Calculated properties

Compound  Space group  System  Method  Remark  Substitution energy E_sub [eV]
CuPd5Mn2  No. 139  Ni(Cu), 1 in 4  PET-OMat-S (machine-learned potential)  -  0.4
Ti3Co2Pd2As4  Pm  Pt substituting for Pd (10-fold site), 1 in 6  DFT-HSE06  -  0.1
SnZn4Au3Ba2  No. 21  Cu(Zn) (site 2 of 3), 1 in 12  DFT-PBEsol  -  0.5
Ga2Te5 (digallium pentatelluride)  No. 87  W(Te) (4-fold site), 1 in 20  DFT-r2SCAN  -  2.8
InZr3N  No. 63  P(N), 1 in 6  MACE-MPA-0 (machine-learned potential)  -  1.4
Zn2PtTi5  No. 12  In(Zn), 1 in 8  DFT-r2SCAN  -  0.1
VNbO5  No. 62  Ta(Nb), 1 in 4  DFT-r2SCAN  doubtful  -0.8
C15 Cr2Nb  No. 227  Pd(Cr), 1 in 16  DFT (LDA)  doubtful: it includes the strain energy of another functional's geometry  0.2
Cu9Zn2Ge  P4/mmm  Cd substituting for Zn, 1 in 8  DFT (LDA)  doubtful: it includes the strain energy of another functional's geometry  0.7
L12 CrPt3  Pm-3m  Co substituting for Cr, 1 in 8  r2SCAN+rVV10  doubtful  1.0
Ge2BiSb3Te8  Cm  Hg substituting for Sb (site 2 of 3), 1 in 9  DFT-r2SCAN  doubtful: it includes the strain energy of another functional's geometry  0.2
Cd2SnO4 (cadmium orthostannate)  No. 55  Br(O) (4-fold site), 1 in 16  r2SCAN+rVV10  -  3.5
Ga6Cu4La  No. 187  Si(Ga) (12-fold site), 1 in 18  DFT-PBEsol  -  0.4
Pt2Co  No. 189  Au(Pt) (12-fold site), 1 in 18  DFT-HSE06  doubtful: the reference from which the result counts may be unsound  -1.4
AlIn3AsSb3  No. 38  Zn(Al), 1 in 4  DFT-r2SCAN  -  0.7
fergusonite yttrium niobate  No. 15  Ba(Nb), 1 in 4  DFT-PBEsol  doubtful  8.2